DFT results

r²SCAN gives cubic ordered Cd0.75Hg0.25O in Pm-3m, cubic a frequency of the lowest Γ-point optical mode (negative values denote imaginary frequencies) of 77.65 cm⁻¹.